{"formula": "bare copper(111)", "case": "inhibitor layer of p-toluidine (bound by toluidine → C7H8N* + ½ H2), 1.48 nm² cell", "xc": "optB88-vdW//r2SCAN+rVV10", "remark": "r2SCAN+rVV10 missed its lab check on layers' densities and losses", "differential reaction energy per molecule between coverages of 0 and 0.7 nm⁻² [eV]": -0.28, "differential reaction energy per molecule between coverages of 0.7 and 1.3 nm⁻² [eV]": -0.32, "differential reaction energy per molecule between coverages of 1.3 and 2 nm⁻² [eV]": -0.39, "differential reaction energy per molecule between coverages of 2 and 2.7 nm⁻² [eV]": -0.52, "differential reaction energy per molecule between coverages of 2.7 and 3.4 nm⁻² [eV]": -0.59, "differential reaction energy per molecule between coverages of 3.4 and 4 nm⁻² [eV]": -0.53}